First-principles data

[PET-OMat-S+D3(BJ) (machine-learned potential)] Pt3SSe5 (P31m): ΔEf = -0.41 eV/atom
[DFT-r2SCAN] rock-salt NaBr (Fm-3m), (1 1 0) surface plane, 6.3 Å film: ionization potential (IP) = 6.05 eV
[DFT-PBE] AuIn2Sn2 (Aea2), zinc-for-gold substitution, 25% Zn: average DOS within approximately ±0.4 eV of the Fermi level = 0.438 states/eV per atom
[DFT-PBEsol] ordered Sn0.375Si0.625 (P3m1), magnesium-for-silicon substitution (site 3 of 5), 1 in 20: average DOS within approximately ±0.4 eV of the Fermi level = 0.151 states/eV per atom